According to vdW-DF2, Mn2Nb in P6_3/mmc, no. 194 has a lattice parameter a of 4.905 Å and a c lattice constant of 8.078 Å. As measured, it has a = 4.87, c = 7.97 Å (C14).